First-principles data

- Ba1 Cl3 S3 Sr2 Tl3 [No. 8]: HSE06 (remark: doubtful: it includes the strain energy of another functional's geometry) ΔH$_{mix}$ relative to SrTlSCl (R3m) and BaTlSCl (R3m) 0.217 meV atom⁻¹